ωB97M-V//ωB97X-D3(BJ) run on gaseous Mn(CH3O)Cp finished: lowest-energy spin multiplicity = 6
ωB97M-V//ωB97X-D3(BJ) run on gaseous Fe(cod), name: (1,5-cyclooctadiene)iron (remark: spin-contaminated) finished: multiplicity of the most stable spin state = 3